{"formula": "LuAlO3", "sg": "R-3c", "xc": "PBEsol+U", "mean atomic volume [Å³ per atom]": 10}
{"formula": "PbSn₃Se₄", "sg": "Cmmm", "xc": "r²SCAN-L", "mean atomic volume [Å³ per atom]": 28}